HSE06 predicts that BaAg2(O2)Br2 (space group I4/mmm) has a computed VBM–CBM gap of 2.09 eV.